Calculations on the second intermediate in the aqueous cleavage of the Ga-As bond of Ga(OH)2(H2O)-AsH2 (a cluster model of GaAs) by H2SO4 (3 further explicit waters, etchant at 1 mol/L, its parts already together, a path on which the metal first binds the new group; at this point: with the bond whole and a new group other than water on the metal) with B3LYP-D4/C-PCM yield a Ga-As distance (bond to the leaving group) of 2.591 Å.

With transition-state theory on r²SCAN+rVV10, we obtain for the reaction NH2* + H* → NH3(g) (recombinative desorption) at two neighbouring top atoms (Al-NH2 and Ga-H) on GaN(0001) with co-adsorbed H on surrounding sites (H on three top atoms in four, 1.05 nm² cell) (remark: this method missed its lab check on barriers; the products lie above the transition state) a log10 of the rate constant of crossing the barrier in s⁻¹ (700 °C) of 5.6, a log10 of the rate constant of crossing the barrier in s⁻¹ (900 °C) of 6.8 and a log10 of the rate constant of crossing the barrier in s⁻¹ (1100 °C) of 7.7.

Calculations on a Si atom (in C4H11NSi; bonded to H and N, and to O of the surface) of the adsorbed product of the step O-SiH2(NEt2)* + H → O-SiH(NEt2)* + H2 (earlier: SiH2(NEt2)2 binds at O-H and loses NEt2 as HNEt2) on (101) face of alpha-cristobalite SiO2 carrying 4.9 hydroxyls per square nanometre as single silanols (coverage 0.61 per nm²) with PBEsol ΔSCF on r²SCAN+rVV10 geometries (remark: its lab check passed, but had no case like this; the product may have lower forms) yield a core-level Si 2p3/2 binding energy (from the vacuum level of the adsorbate-free surface, calibrated to one measured line) of 106.97 eV and a core-level Si 2p3/2 binding-energy shift (relative to the substrate's own line) of -1.43 eV.

With transition-state theory on ωB97M-V, we obtain for the gas-phase reaction Ti(NHMe)4 → TiH(NHMe)3 + HN=CH2 (remark: not checked against measurements; the saddle lies below the separated products) a log10 of the high-pressure rate constant in s⁻¹ (200 °C) of -8.4, a log10 of the high-pressure rate constant in s⁻¹ (300 °C) of -4.8 and a log10 of the high-pressure rate constant in s⁻¹ (400 °C) of -2.2.

With transition-state theory on rev-vdW-DF2//r²SCAN+rVV10, we obtain for the reaction Hf(NEtMe)4 → C12H31HfN4* + H* (by C-H scission; Hf(NEtMe)4 = tetrakis(ethylmethylamido)hafnium) at a full inhibitor layer of 3-hexyne (bound by hexyne → C6H9* + ½ H2; 3.2 per nm²), less one molecule per cell, on bare (0001) face of ruthenium (1.57 nm² cell, gas at 10 Pa) (remark: not checked against measurements; an unconfirmed saddle; with estimated vibrations) a Arrhenius activation energy of the reaction from the adsorbed state (250 °C) of 0.80 eV, a log10 of the rate constant of the reaction from the adsorbed state in s⁻¹ (250 °C) of 2.0 and a log10 of the reaction probability per collision (250 °C) of -13.5.

With HSE06, we obtain for I_S point defect in suspended monolayer 1T-HfS2 a most stable charge with Fermi level in mid gap of 1 e, a highest stable charge of 1 e and a lowest stable charge of 0.00 e.

With optB88-vdW//r²SCAN+rVV10, we obtain for the reaction Ru(C5H5)* + H2 → RuH* + CpH on amorphous Si3N4 with 4.3 NH2 and 4.3 NH per nm², carrying the product of N-H* + RuCp2 → N-Ru(C5H5)* + CpH (1.16 nm² cell) (remark: not checked against measurements; from a constrained structure, not a true saddle; its edge-sharing tetrahedra may be unusually reactive; one patch of a glass that a learned potential made; the reference surface relaxed to a lower form; the slab has a lower form; the surface rearranged as it relaxed) an activation barrier (from the adsorbed state) of 0.81 eV and a transition-state energy (relative to the separated reactants) of 0.71 eV.

Calculations on a Si vacancy near the interface of Si3N4 on Si(001) (1.1 Å into the Si from interface 2, at a site bonded to 2 N + 2 Si) with TASK (remark: one site in one model; includes a wider rearrangement of the stack; the same calculation in HSE06 missed its lab check) yield a transition level above valence band of Si (+2/-1) of 0.37 eV and a transition level above valence band of Si (-1/-2) of 0.71 eV.

Calculations on an isolated neutral Si–Cd atom pair (lowest electronic state found, classical scattering by the repulsive part of the potential, Si striking Cd at rest, by laboratory energy) with scalar-relativistic r²SCAN (remark: not checked against measurements) yield a nuclear stopping cross section (at 125 eV) of 150 eV Å², a nuclear stopping cross section (at 375 eV) of 279 eV Å², a nuclear stopping cross section (at 1250 eV) of 474 eV Å² and a nuclear stopping cross section (at 3750 eV) of 680 eV Å².

Calculations on gaseous RhCl2 (name: rhodium dichloride) with ωB97M-V//ωB97X-D3(BJ) yield a Rh 4d share of the orbital emptied by vertical ionization of 97 % and a root-mean-square radius of the orbital emptied by vertical ionization of 1.0 Å.

Calculations on a single Al adatom on bare Ti-terminated TiN(111) with rev-vdW-DF2 (remark: the same calculation in r2SCAN+rVV10 missed its lab check on metal adatoms) yield an adsorption energy from the free atom (negative if bound) of -3.577 eV.

With r2SCAN, we obtain for the vacancy–hydrogen complex (Vac_{S}–H_{i}) in 2H-WS2 [P63/mmc] (2H polytype, at the measured lattice, charge +1, C3v symmetry, local vibrational mode: the highest of 2) a harmonic wavenumber of 1108 cm-1 and a harmonic wavenumber (D in place of the defect's H) of 786 cm-1.

Calculations on a Si atom (bonded to H and 3 Cl) of intact adsorbed SiHCl3 on bare RuAl(110) (coverage 1.00 per nm²) with r²SCAN on r²SCAN+rVV10 geometries (remark: at best metastable, as a reacted form is lower) yield a Bader charge of Si (ground state) of 2.78 e, a Bader charge of Si (with the core hole, counting its charge) of 1.83 e and an adsorbate's gain of Bader electrons with the core hole (which overstates the charge transfer) of 0.76.

With HSE06, we obtain for an O vacancy with added H near the interface of amorphous HfO2 on amorphous In3GaZn2O8 (1.2 Å into the amorphous In3GaZn2O8 from interface 1) (remark: one site in one model; the passivant doesn't stay bonded at the defect) a net spin moment (charge state +1) of 0.00 μB, a length of the H atom's shortest bond, to O (charge state +1) of 0.995 Å and an intrinsic atomic orbital (IAO) charge of the H atom (charge state +1) of 0.36 e.

With PBEsol, we obtain for amorphous Mo65O35 (melt-quenched) (remark: a learned potential made the glass) a density of 8.59 g/cm³.

Calculations on the dissociation of gaseous SO2F⁺ into SO2 and F⁺ with ωB97M-V//ωB97X-D3(BJ) (remark: not checked against measurements) yield a dissociation energy at 0 K of 8.58 eV.